DFT results

With Quantum ESPRESSO (PBE), we obtain for ZB-Ga3InN4 of thickness 10 µm with 1 × 10¹⁶ dopants per cm³ a breakdown voltage (BV) of 104 V, a log10 of the tunneling current density at breakdown of -2.39 A/cm² and a hole ionisation threshold energy of 1.73 eV.
With optB86b-vdW, we obtain for Mg2OCl2 (R-3m) a ΔHf of -2.26 eV per atom. In experiments on Mg2OCl2 (phase not stated), the formation enthalpy is -312.6 kcal/mol, or -2.711 eV/atom.
With r²SCAN, we obtain for TaPt5Si (P4/mmm) a density of 18.12 g/cm³, an E_compound − E_competing phases of 7 meV/atom, a crystal binding energy relative to isolated atoms of 6.62 eV per atom and a DOS(EF) of 0.35 per eV per atom.
Calculations on ThBi (Pm-3m) with GGA-PBE yield a ΔHf of -0.55 eV per atom.